* an O vacancy near the interface of amorphous HfO2 on amorphous Al2O3, 1.9 Å into the amorphous HfO2 from interface 1: HISS (remark: one site in one model; a metastable level in HSE06; the glass itself may hold the carrier; the defect moves or rebonds away from this site; a lower structure may be missing; the same calculation in HSE06 missed its lab check) +2/+1 CTL referenced to the VBM of amorphous HfO2 6.25 eV